Calculated properties

formula  space group  expt.  functional  ΘD (elastic) [K]
wurtzite AlAs  No. 186  AlAs (sphalerite, F-43m): Debye temperature 400 K  DFT (PBE)  382.0